Simulation summary

| compound | space group | system | method | remark | result |
|---|---|---|---|---|---|
| Sc5CSe4 | I4/m, #87 | neutral Sc self-interstitial (Sc_i), 30-atom supercell, elemental reference states | HSE06 | doubtful: it includes the strain energy of another functional's geometry | E_f 3.92 eV |
| YbRu2Si2 | - | (100) film, about 8 Å thick, with Au for the outermost Ru | r²SCAN | - | workfunction 4.30 eV |
| BaMgS2 (100) | Pnma, #62 | film 14.3 angstroms in thickness | r2SCAN+SOC | - | IP 5.13 eV |
| HfV3Ga2N2 | P3m1, #156 | neutral vacancy on the Ga sublattice (v_Ga) (next to 6 Ga, 3 Hf and 3 V), cell size N_atoms = 32 | HSE12s | - | electronic DOS in a window of about ±0.4 eV centered on the Fermi energy 0.487 states/eV per atom |
| MgCd2Se3 | Cc, #9 | - | HSE06 | - | mean atomic volume 28.1 Å^3/atom |
| Sc6N5 (110) | C2/m, #12 | film 13.6 angstroms in thickness | vdW-DF3-opt1 | doubtful: it includes the strain energy of another functional's geometry | γ_surf 2.30 J/m² |
| Y2NiAl4Si2 | I4/mmm, #139 | neutral vacancy on the Y sublattice (VY), cell size N_atoms = 36 | PBEsol | doubtful: it relaxed to a cell whose proportions differ from the given one's by over 8% | electronic DOS in a window of about ±0.4 eV centered on the Fermi energy 0.323 states/eV per atom |
| PtSi2 | Pnnm | (100) surface, 11.3 Å film | r²SCAN | - | mean NN distance 2.372 angstrom; separation of the film's two opposite outermost atomic planes 10.20 angstrom; smallest interatomic separation 2.349 angstrom |